| compound | symmetry | system | theory | remark | result |
|---|---|---|---|---|---|
| BaNi2P4 | Immm | - | DFT-r2SCAN | - | pressure coefficient of the highest-frequency mode 8.1 cm-1/GPa; mode Grüneisen parameter γ of the highest optical phonon 1.89; minimum of −∂ln ωi/∂ln V over modes with ωi ≥ 50 cm-1 -0.43; bulk modulus of elasticity 107 GPa |
| ZrCu2P2 | #164 | mobile electrons | r2SCAN + SOC | The undoped crystal's own electrons and holes change the coefficient by 10 μV/K or more up to 10²¹ per cm³ at 300 K, up to 10²¹ at 600 K and up to 10²¹ at 900 K, and the second set's often at heavier doping and lower temperature too. Those values hang on the overlap, and on giving electrons and holes the same relaxation time. r2SCAN can close a real gap. HSE06 gives these bands no gap | Seebeck coefficient α for a doping density of 1e+18/cm³ at 600 K -3 μV/K; Seebeck coefficient α for a doping density of 1e+19/cm³ at 600 K -3 μV/K; Seebeck coefficient α for a doping density of 1e+20/cm³ at 600 K -4 μV/K; Seebeck coefficient α for a doping density of 1e+21/cm³ at 600 K -8 μV/K |